First-principles data

r2SCAN+U+rVV10 run on triclinic Cs₂MnAuF₈ [P1̄, No. 2] finished: magnetic moment = 0.00 μB/atom
r2SCAN+rVV10 run on cubic tricalcium dinitride (Ca₃N₂) [Ia3̄, No. 206] finished: magnetic moment = 0.00 μB/atom
r2SCAN+rVV10 run on CoTeI [Pmmn] (remark: the magnetic order is undecided) finished: magnetic moment = 0.00 μB/atom
r2SCAN meta-GGA run on rhombohedral ScTiAs₂ [R3̄m, No. 166] finished: magnetic moment = 0.10 μB/atom
r2SCAN meta-GGA run on monoclinic europium oxide hydroxide finished: magnetic moment = 1.50 μB/atom
r2SCAN meta-GGA run on K2LiBN2 [I4/mmm] finished: magnetic moment = 0.00 μB/atom
HSE06 hybrid DFT run on CsK(ClO4)2 [Pm] finished: magnetic moment = 0.00 μB/atom
HSE06 hybrid DFT run on orthorhombic Si₂O₃(SO₄) [C222₁, No. 20] finished: magnetic moment = 0.00 μB/atom
r2SCAN+U run on monoclinic AlMoO₄ [C2/m, No. 12] finished: magnetic moment = 0.00 μB/atom
r2SCAN meta-GGA run on tetragonal ordered CaSn₂.₅Ge₀.₅ [P4/mmm, No. 123] finished: magnetic moment = 0.00 μB/atom
DFT (PBE) run on Lu3Pt3AlSi2 [P-62m] finished: magnetic moment = 0.00 μB/atom
r2SCAN+rVV10 run on orthorhombic Tl₂AgVS₄ [Fddd, No. 70] finished: magnetic moment = 0.00 μB/atom
DFT (PBE) run on Er2Ir5B2 [R-3m] (remark: 4f moments left out) finished: magnetic moment = 0.00 μB/atom
r2SCAN meta-GGA run on tetragonal TbCr₂Si₂ [I4/mmm, No. 139] (remark: 4f moments left out) finished: magnetic moment = 0.00 μB/atom
r2SCAN+rVV10 run on tetragonal ordered Fr₃TeBr₀.₅Cl₀.₅ [P4mm, No. 99] finished: magnetic moment = 0.00 μB/atom
r2SCAN+rVV10 run on trigonal Ba₂ScTaSe₆ [P3̄m1, No. 164] finished: magnetic moment = 0.00 μB/atom
DFT (PBE) run on orthorhombic GdPt₄Si₂ [Cmmm, No. 65] finished: magnetic moment = 0.00 μB/atom
r2SCAN meta-GGA run on cubic Hf₃Cd [Pm3̄n, No. 223] finished: magnetic moment = 0.00 μB/atom
vdW-DF3-opt2 run on HoPd4Au3 [Pmmm] (remark: 4f moments left out) finished: magnetic moment = 0.00 μB/atom
r2SCAN meta-GGA run on Zr6PbBi [F4132] finished: magnetic moment = 0.00 μB/atom
HSE06 hybrid DFT run on orthorhombic barium magnesium tetrafluoride (BaMgF₄) [Cmc2₁, No. 36] finished: magnetic moment = 0.00 μB/atom
r2SCAN+rVV10 run on orthorhombic Rb₄ZnBi₂ [C222₁, No. 20] finished: magnetic moment = 0.00 μB/atom
r2SCAN meta-GGA run on triclinic Cu₃Mn₂O₃F₃ [P1, No. 1] finished: magnetic moment = 0.00 μB/atom
HSEsol run on AgBr2 [C2/m] finished: magnetic moment = 0.00 μB/atom
DFT (PBE) run on Cs3K2NaTe3 [Amm2] finished: magnetic moment = 0.00 μB/atom
r2SCAN+rVV10 run on BiSnO2Br [I4mm] finished: magnetic moment = 0.00 μB/atom
DFT (PBE) run on monoclinic Li₆AlN₃ [C2/m, No. 12] finished: magnetic moment = 0.00 μB/atom
DFT (PBE) run on rhombohedral Ca₂N₃ [R3̄m, No. 166] finished: magnetic moment = 0.13 μB/atom
DFT (PBE) run on YTiOs [P4/nmm] finished: magnetic moment = 0.00 μB/atom
r2SCAN meta-GGA run on orthorhombic NaZrNSe [Pmmn, No. 59] finished: magnetic moment = 0.00 μB/atom
r2SCAN+U run on trigonal Ag₂HgTiF₆ [P3̄1m, No. 162] finished: magnetic moment = 0.00 μB/atom
r2SCAN+U run on NaCuMn2F8 [P-1] finished: magnetic moment = 0.67 μB/atom